Calculated properties

| formula | space group | system | theory | valence band maximum below the vacuum level [eV] |
|---|---|---|---|---|
| MgMoO4 | C2/c | sheet, 1 layer | r2SCAN+D3(BJ) | 8.43 |
| Li4 O5 Se1 | C2/c, No. 15 | (0 0 1) face, 15.5 Å film | PBEsol | 5.45 |